DFT results

Nb2Al (I4/mmm)
functional: HSEsol+SOC
density of states within about 0.2 eV of the Fermi level: 0.846 states/eV per atom
mean Fermi velocity: 3.210 10⁵ m/s

CrNi5 (Cmmm), on the lattice of WNi5
functional: HSE06
remark: doubtful: the cell isn't fully relaxed
density of states within about 0.2 eV of the Fermi level: 0.349 states/eV per atom
spin polarisation near the Fermi level: -37.25 %
largest spin moment on one atom: 3.225 μB

Ni3Cu (P4/mmm)
functional: HSE06
density of states within about 0.2 eV of the Fermi level: 0.432 states/eV per atom
spin polarisation near the Fermi level: -47.71 %
largest spin moment on one atom: 0.998 μB

Ag8Al (No. 139), +3% biaxial strain in the (110) plane, other dimensions held
functional: rev-vdW-DF2
density of states within about 0.2 eV of the Fermi level: 0.286 states/eV per atom

CaLiIn5 (No. 123), on the lattice of CaZnIn5
functional: HSE06
density of states within about 0.2 eV of the Fermi level: 0.408 states/eV per atom

BaPd2Cu3 (P6/mmm), on the lattice of BaNi2Cu3
functional: r2SCAN+SOC
density of states within about 0.2 eV of the Fermi level: 0.256 states/eV per atom

CdSc2InN (No. 123)
functional: N12
density of states within about 0.2 eV of the Fermi level: 0.432 states/eV per atom

RuSn2 (No. 140), +1.6% biaxial strain in the (100) plane
functional: revTPSS
density of states within about 0.2 eV of the Fermi level: 0.622 states/eV per atom

fluorite-type PtIn2, +2.25% uniaxial strain along [110], other dimensions held
functional: r2SCAN+SOC
density of states within about 0.2 eV of the Fermi level: 0.377 states/eV per atom
mean Fermi velocity: 11.15 10⁵ m/s
energy relative to the unstrained cell: 5.067 meV/atom
uniaxial stress, positive in tension: 3.272 GPa

Mg3Pt3Ge (No. 166), on the lattice of Mg3Rh3Ge
functional: LDA (VWN)
density of states within about 0.2 eV of the Fermi level: 0.388 states/eV per atom

WRu3N4 (No. 156), on the lattice of WMo3N4
functional: GGA-PBEsol
density of states within about 0.2 eV of the Fermi level: 0.650 states/eV per atom

La2NiP2 (No. 139), +1.5% biaxial strain in the (100) plane
functional: r2SCAN-L
density of states within about 0.2 eV of the Fermi level: 0.281 states/eV per atom
energy relative to the unstrained cell: 3.409 meV/atom
mean in-plane stress, positive in tension: 1.690 GPa